At the r2SCAN+rVV10 level, one N2 molecule in GeO2 with an amorphous structure (at one cell's bottleneck, in a ring of 11 Ge and 11 O atoms, centred 1.72 Å from the nearest atom of the undisturbed glass, closest contact N to O 2.57 Å) (remark: not checked against measurements; a learned potential made the glass; the top is approximate, as no saddle converged) shows a barrier to permeation (highest point of the easiest path through the glass, relative to the free gas) of 1.25 eV, a barrier to diffusion (highest point of the easiest path through the glass, relative to the lowest site) of 1.51 eV and a zero-point correction to the barrier to permeation of 0.05 eV.
At the r2SCAN+rVV10 level, an S atom (bonded to 2 Si and Ti of the surface) of reacted SF4 (split into S (on Si and Ti), 3 × F (on Ti) and F (on Si and Ti)) on clean (001) face of TiSi2 in the C54 structure (coverage 0.64 per nm²) (remark: the thin slab distorts; the surface is metastable, as it has a lower form; other products may be lower) shows a bond length S-Si (to the surface) of 2.23 Å, a bond length S-Ti (to the surface) of 2.50 Å and a height above the adsorbate-free surface's top heavy atom of 1.4 Å.
At the HSE06 hybrid DFT level, antimony at the zinc position in MgZn7Se8 [F-43m] (an ordered alloy, on the 4b site with 4 Se neighbours at a mean 2.47 Å) (remark: the host's gap may be too narrow) shows a transition level above valence band (+2/+1) of 0.37 eV, a transition level below conduction band (+2/+1) of 2.13 eV, a transition level above valence band (+1/0) of 1.97 eV and a transition level below conduction band (+1/0) of 0.53 eV.
According to RPBE at r2SCAN's lattice, the gallium–nitrogen complex (Ga(Zn)–N(O)) in B4 ZnO (charge 0, Cs symmetry) has a bond length N-Ga (at the defect) of 1.846 Å.
At the HSE06-D3(BJ)//r2SCAN+rVV10 level, the etch reaction PdCl2(s) + H2(g) → PdHCl(g) + HCl(g) of bulk PdCl2 [Pnnm] (remark: only r2SCAN+rVV10 has a lab check's verdict) shows an overall reaction energy per atom removed of 2.98 eV.
At the RPBE level, an ordered alloy with rhodium at a site fraction x = 1/16 on the copper sublattice of Cu [Fm-3m] (neutral Cu15Rh cell of symmetry Im-3m, in tension along [110], other stresses relaxed) shows a true tensile stress (at 1% tensile strain) of 1.19 GPa, a true tensile stress (at 2.5% tensile strain) of 2.70 GPa, a true tensile stress (at 5% tensile strain) of 4.21 GPa, a true tensile stress (at 6.2% tensile strain) of 4.59 GPa, a true tensile stress (at 7.5% tensile strain) of 4.71 GPa and a true tensile stress (at 8.8% tensile strain) of 4.67 GPa.
According to r2SCAN+rVV10 on rescaled r2SCAN geometries, He at a vacancy trap on the Si sublattice of WSi2 [I4/mmm] (He next to 9 Si and 5 W, including the vacancy's formation, He taken from He gas, removed Si referred to the pure element) (remark: not checked against measurements; vacancy energies converge slowly with the cell's size in this crystal) has a solution energy (without zero-point energy) of 4.03 eV and a solution energy (with zero-point energy from r2SCAN) of 4.14 eV.
At the r2SCAN meta-GGA level, an ordered alloy with Ge on 1 of 16 Ru sites in Ru [P63/mmc] (neutral Ru15Ge cell of symmetry P-6m2, in tension along [0001], other stresses relaxed) (remark: not checked against measurements; run without spin, though a magnetic state lies lower at the highest stress; earlier instabilities weren't tested; the pure host has one before its peak) shows an ideal tensile strength (first peak of the true stress) of 33.5 GPa, an engineering tensile strain at the peak stress of 11.2 % and a change in the ideal tensile strength from the pure host's of -26.4 %.
At the harmonic transition-state theory on r2SCAN+rVV10//rev-vdW-DF2 level, the reaction CH3C(C)C(C)CH3* → 2 CH3CC* on Ru/Si-terminated CsCl-type RuSi(110) precovered with 14.4 Si per nm² (0.97 nm² cell) (remark: the same calculation in rev-vdW-DF2 missed its lab check on clean surfaces' barriers; the surface itself rearranges; the layer rearranges into a higher form than its reference, and a lower one may exist; the barrier may be too low, as DFT didn't follow the whole path) shows a log10 of the forward rate constant in s⁻¹ (200 °C) of -21.9, a log10 of the forward rate constant in s⁻¹ (300 °C) of -15.2 and a log10 of the forward rate constant in s⁻¹ (400 °C) of -10.4.
At the r2SCAN meta-GGA level, a Ga dangling bond (backed by three N) with the Ga replaced by Mg, near the interface of SiO2 on the polar faces of Al0.25Ga0.75N (0.6 Å into the Al0.25Ga0.75N from interface 1, the metal face, (0001), of Al0.25Ga0.75N against SiO2) (remark: one site in one model; one charge is only metastable; includes a wider rearrangement of the stack; the same calculation in HSE06 missed its lab check) shows a transition level above valence band of Al0.25Ga0.75N (+1/0) of -0.45 eV.
According to HSE06 hybrid DFT, a Ga vacancy near the interface between Al2SiO5 and GaN(0001) (6.1 Å into the GaN from interface 1, the Ga face, (0001), of GaN against Al2SiO5, at a site bonded to 4 N) (remark: one site in one model; the defect moves or rebonds away from this site) has a net spin moment (charge state +3) of 0.00 μB and a shortest distance across the vacancy, N-N (charge state +3) of 1.27 Å.
According to r2SCAN+rVV10//rev-vdW-DF2, the splitting of surface-bound SiH3N(CH3)2 into adsorbed SiH2N(CH3)2 and one hydrogen adatom on the silicon-terminated (112) face of tetragonal MoSi2 precovered with 19.4 molybdenum atoms per square nanometer (1.24 nm² cell) (remark: the same calculation in rev-vdW-DF2 missed its lab check on clean surfaces' barriers; the surface itself rearranges; the layer rearranges into a lower form than its reference; an adsorbed state may be short-lived; it may split as it lands; the barrier may be far too high, as the top wasn't joined to the reactant; no saddle, as the path falls straight to the products; further bonds break past the saddle) has an energy of the proposed path's top above the adsorbed reactant of 0.39 eV.
At the HSE06 on r2SCAN geometries level, the recoil ejection of SiHO from the surface of H-terminated Si0.5Ge0.5(100)-(2×1), one H per dimer atom, with added O at 1.6 nm⁻² (kick along the outward normal to the group SiHO as a whole with ligands that it shared with its neighbours, which has 2 Si-Ge and 1 O-Si bonds to the surface and whose Si lies 1.36 Å below the highest atom, 1.22 nm² cell at 0 K) (remark: not checked against measurements) shows a frozen-atom removal energy (to take neutral SiHO far away with every atom frozen) of 7.62 eV.
According to DFT (PBEsol), vacancy-compensated HfO2:Sr (space group Pca21, 6.25 at.% Sr on a cation basis, 3.12% of O sites empty, dopants filling neighboring cation planes ⊥ c in turn) (stress-free, Hf30Sr2O62 cell, uniform polarization reversal with oxygen crossing the cation planes, through Pbcm) (remark: not checked against measurements) has a switching barrier of 155.0 meV per formula unit, an energy of the reversed state relative to the start, with the dopants left in place of -0.1 meV per formula unit and a spontaneous polarization (half the charge switched along c) of 60.2 μC/cm².
At the rev-vdW-DF2 level, the reaction CH3CH(CH2)NC(CH3)NCH(CH3)CH3* → CH3CH(CH2)NC(CH2)NCH(CH3)CH3* + H* on Ni/Si-terminated NiSi(010) (axes b < a < c) shows a C-H distance in the transition state (breaking bond) of 1.61 Å, a magnitude of the transition state's imaginary frequency (rigid slab) of 758 cm-1, a net Bader charge on the adsorbate in the transition state of -1.90 e and a zero-point correction to the forward barrier of -0.22 eV.
According to r2SCAN molecular dynamics, a recoiling O atom in MgO [Fm-3m] (bonded to 6 Mg, 184-atom cell at 0 K, kicked about 3° off [211], 33° from pointing at a bonded neighbour, on a line that passes 1.1 Å from the Mg atom 1.8 Å ahead) has a farthest excursion of the struck atom (after a recoil of 39.1 eV) of 2.59 Å and a farthest excursion of the struck atom (after a recoil of 42.8 eV) of 3.33 Å.
At the PBEsol on HSE06 geometries level, an O vacancy (charge +2; 0.5 Å into the amorphous HfO2 from the interface; nearest its centre are O at 1.3 Å, Hf at 1.7 Å and O at 1.9 Å) in a stack of amorphous HfO2 on amorphous Al2O3 (remark: atoms' shifts narrowly missed their lab check; one small model of the interface; includes a wider rearrangement of the stack; atoms move off their sites) shows an initial-state Hf 4f binding-energy shift caused by the defect (one atom 3.2 Å from the defect's centre) of -0.30 eV, an initial-state O 1s binding-energy shift caused by the defect (one atom 3.6 Å from the defect's centre, the lower in value of 2 sorts there) of 0.29 eV, an initial-state O 1s binding-energy shift caused by the defect (one atom 3.6 Å from the defect's centre, the higher in value of 2 sorts there) of 0.60 eV, an initial-state Hf 4f binding-energy shift caused by the defect (one atom 3.8 Å from the defect's centre) of 0.53 eV and an initial-state O 1s binding-energy shift caused by the defect (one atom 3.9 Å from the defect's centre) of 0.64 eV.
According to binary-encounter-Bethe (BEB) theory on G0W0 levels//ωB97X-D3(BJ), gaseous SnFI (name: fluoroiodotin) (remark: not checked against measurements) has a total electron-impact ionization cross section at 70 eV of 10.4 Å², a total electron-impact ionization cross section at 100 eV of 9.78 Å², a total electron-impact ionization cross section at 200 eV of 7.42 Å², a total electron-impact ionization cross section at 500 eV of 4.23 Å² and a total electron-impact ionization cross section at 1000 eV of 2.54 Å².
At the PBEsol on r2SCAN geometries level, interstitial Ir in amorphous Sc2O3 (charge +2, Fermi level at mid-gap, mean over cells' lowest sites) (remark: not checked against measurements; a learned potential made the glass) shows a solution energy (against bulk Ir) of 3.07 eV and a solution energy (against a free Ir atom) of -5.30 eV.
At the rev-vdW-DF2 level, Ir(acac)3 adsorbed on Ir(211) precovered with 1.1 acac per nm² (1.82 nm² cell, acac: acetylacetonate) shows a net Bader charge on the adsorbate of -0.07 e, a work function change on adsorption of -0.79 eV and a highest harmonic wavenumber of the adsorbate of 3109 cm-1.
At the HSE06 ΔSCF on r2SCAN geometries level, the sulfur–vacancy complex (S(N)–V(N)) in wurtzite AlN [P6_3mc] (charge -2, atom: S with 4 Al at 2.20 to 2.34 Å, part of the defect) (remark: such values missed their lab check, which had only other elements) shows a core-level S 2p binding-energy shift (relative to S on N's site at charge +1) of -1.78 eV.
At the TASK on r2SCAN+rVV10 geometries level, a wurtzite-phase Al0.67Sc0.33N(0001) layer between two molybdenum (110) contacts held at the same potential (8 cation planes thick, ordered alloy with zigzag chains of the rarer cation, bcc Mo strained to fit the film, abrupt single-domain model, with W in place of the metal of the electrode's first plane at its top interface, at the top electrode) (remark: the same calculation in r2SCAN+rVV10 missed its lab check; includes any change in the interface's bonding) shows a change in the electron barrier on polarization switching (pointing away from the electrode minus toward it) of -0.52 eV.
At the binary-encounter-Bethe (BEB) theory on G0W0 levels//ωB97X-D3(BJ) level, gaseous IrH(CO)4 (name: tetracarbonylhydridoiridium) (remark: not checked against measurements) shows a total electron-impact ionization cross section at 70 eV of 17.9 Å², a total electron-impact ionization cross section at 100 eV of 18.1 Å², a total electron-impact ionization cross section at 200 eV of 15.2 Å², a total electron-impact ionization cross section at 500 eV of 9.37 Å² and a total electron-impact ionization cross section at 1000 eV of 5.80 Å².
According to r2SCAN + harmonic transition-state theory, an O vacancy in the interfacial region between Al2O3 and the Ga-terminated GaSb(001) substrate (0.2 Å into the amorphous Al2O3 from interface 1, the upper cation-terminated (001) face of GaSb against Al2O3, total charge +1, reaction: H in the O vacancy → the vacancy + H on a nearby anion) (remark: one path at one site in one model; the products have a lower arrangement; only H's modes are counted; no tunnelling; not checked against measurements) has a kinetic isotope effect on the reverse rate, hydrogen over deuterium (at 125 °C) of 4.9 and a kinetic isotope effect on the reverse rate, hydrogen over deuterium (at 400 °C) of 2.6.